First-principles data

Task: estimate the r2SCAN+rVV10 result for the etch step (*Si)3Si(NH2) + HF(g) → (*Si)2SiF(NH2) + *SiH (HF breaking the Si-Si back bond) on H-terminated Si(111) (one H per surface Si atom) (1.15 nm² surface cell) (remark: not checked against measurements).
Answer: adsorption energy before reaction (negative if bound) -0.54 eV and reaction energy (from the separated reactants to the product) -0.42 eV

Task: estimate the r2SCAN+rVV10 result for the etch step (*O)GeF3 + H2O(g) → *OH + GeF3(OH)(g) (H2O breaking the last Ge-O back bond; once the site has reacted with 2 HF; Ge in place of the reacting Si atom; the site also has a dative bond to *OH) on α-cristobalite SiO2 cut along the (101) plane and hydroxylated to 4.9 Q³ Si–OH groups per nm² (1.63 nm² surface cell) (remark: not checked against measurements).
Answer: adsorption energy before reaction (negative if bound) -1.00 eV, reaction energy (from the separated reactants to the separated products) 0.29 eV, reaction energy (from the separated reactants to the separated products, at the best site found) 0.16 eV, reaction energy (from the separated reactants to the adsorbed products, before desorption) -0.64 eV and desorption energy of the gaseous product 0.93 eV